[PET-OMAD-S (machine-learned potential)] Ca6Cu6AsP3Sb2 in P-6: mean atomic volume = 18.4 Å^3/atom
[r2SCAN meta-GGA] Al2SrTe4 in I422, tetragonal, (100) surface, 12.3 Å film: conduction band minimum below the vacuum level = 3.60 eV
[HISS] CdZr in P4/nmm, tetragonal, (110) surface, 8.7 Å film (remark: doubtful: it includes the strain energy of another functional's geometry): specific surface energy = 1.48 J m-2
[r2SCAN meta-GGA] K2LiScCl6 in I4/m, (100) surface, 3.4 Å film: specific surface energy = 0.37 J m-2
[DFT (PBEsol)] Br4HgTl2 in C2/m, monoclinic, (001) surface, 14.8 Å film: calculated minimum direct energy gap = 1.973 eV
[DFT-LDA] Ag4Al3 in R3m, rhombohedral, neutral Ag self-interstitial, 28-atom cell, Al-rich (remark: doubtful: it includes the strain energy of another functional's geometry): defect formation energy = 2.81 eV
[r2SCAN meta-GGA] Ag4GaSn in C2/m, monoclinic, neutral Sn self-interstitial, 24-atom cell, from the pure elements: defect formation energy = 1.38 eV
[HSE06 hybrid DFT] MgNi5, slab model of the (010) surface, about 11 Å thick, with Pd for the outermost Ni (remark: doubtful): workfunction = 4.77 eV
[r2SCAN meta-GGA] BaBeHP in P3m1, trigonal: effective mass of electrons = 0.88 mₑ
[r2SCAN meta-GGA] GeHfMo in Pnma, orthorhombic, (100) surface, 10.4 Å film: specific surface energy = 2.86 J m-2
[PET-MAD-S 1.6 (machine-learned potential)] ordered Mg2Si0.5Ge0.5Se4 in F-43m, cubic: mean atomic volume = 22.6 Å^3/atom
[HSE06 hybrid DFT] GaGe3Pd4Y2 in C222, orthorhombic, As incorporated on the Ge sublattice (4-fold site), 1 in 9: ΔE_sub = -0.01 eV
[HSE06 hybrid DFT] Ti3RuCu2 in P4/mmm, neutral Ru vacancy, 24-atom cell, from the pure elements (remark: doubtful: it includes the strain energy of another functional's geometry): defect formation energy = 3.37 eV
[DFT-LDA] BiIn2Ni6Sb in P-6m2, hexagonal, neutral vacant Ni site (next to 2 In, 6 Ni and 3 Sb), 30-atom cell, from the pure elements (remark: doubtful: it includes the strain energy of another functional's geometry): defect formation energy = 0.23 eV
[HSE06 hybrid DFT] Cu2RhSc in P4/mmm, tetragonal, Ru incorporated on the Rh sublattice, 1 in 8: ΔE_sub = 0.95 eV
[vdW-DF2] ordered Hg0.5Zn0.5S0.5Se0.5 in Pm, monoclinic, (010) surface, 18.1 Å film: calculated minimum direct energy gap = 0.615 eV
[r2SCAN meta-GGA] Br3CsPd in C2/m, monoclinic, (010) surface, 10.7 Å film: specific surface energy = 0.06 J m-2
[DFT (PBEsol)] AgAuIn in I4mm, tetragonal, (110) surface, 11.2 Å film: N(E) within ~0.2 eV of E_F = 0.251 states/eV per atom
[PBEsol+U] AlO3Sc perovskite, Fe incorporated on the Al sublattice, 1 in 8: net μ_spin per cell = 5 Bohr magnetons, maximum local spin moment = 4.284 Bohr magnetons
[r2SCAN meta-GGA] Co2Ni3 in I4/mmm, (101) surface, 9.7 Å film: specific surface energy = 2.58 J m-2
[DFT-LDA] Au2Sb in P63/mmc, hexagonal, (0001) surface, 4.3 Å film (remark: doubtful: it includes the strain energy of another functional's geometry): specific surface energy = 1.63 J m-2
[r2SCAN meta-GGA] C2GeInMo4 in P-6m2, hexagonal, Cl incorporated on the C sublattice, 1 in 8: unit-cell parameter a = 3.179 Å, unit-cell parameter c = 13.23 Å, avg. dopant–NN distance (6 neighbors) = 2.559 Å, change in average atomic volume = 3.655 %
[r2SCAN meta-GGA] ordered PtS1.5Se0.5, Cl incorporated on the S sublattice (site 3 of 3) in a sheet, 1 in 18 (remark: doubtful): workfunction = 5.01 eV
[HSE06 hybrid DFT] Sc2Zn2Sn in P4/mbm, (100) surface, 13.6 Å film: workfunction = 3.48 eV
[r2SCAN meta-GGA] IrCo3Ni in R3m: incompressibility = 237 GPa
[DFT (PBEsol)] ScTiCu4Al2 in Fddd: N(E) within ~0.4 eV of E_F = 0.332 states/eV per atom
[r2SCAN meta-GGA] ordered Al0.25Ga0.75P0.5As0.5 in P-1, triclinic: hole eff. mass (directional harmonic avg.) = 0.239 mₑ, mixing enthalpy with respect to P21/m Ga2PAs and P21/m Al2PAs = -6.632 meV/atom
[r2SCAN meta-GGA] Co2CuNb2 in P4/mbm, tetragonal: incompressibility = 204 GPa
[r2SCAN+SOC] BiMg5Rh6 in Cmmm, orthorhombic, (010) surface, 13.2 Å film: workfunction = 4.29 eV
[DFT (PBEsol)] HfInTi2 in P4/mmm, tetragonal, Pb incorporated on the In sublattice, 1 in 8: N(E) within ~0.4 eV of E_F = 1.187 states/eV per atom
[HSE06 hybrid DFT] AsB5P2Sb2 in Imm2, orthorhombic, (010) surface, 6.8 Å film: ionization potential (IP) = 5.26 eV
[BEEF-vdW] Fe2NbPd in P4/mmm, tetragonal, neutral Fe-on-Nb antisite, 32-atom cell: N(E) within ~0.4 eV of E_F = 0.822 states/eV per atom, spin polarisation of the electronic states near the Fermi level = -78.26 %, net μ_spin per cell = 28.67 Bohr magnetons, maximum local spin moment = 2.901 Bohr magnetons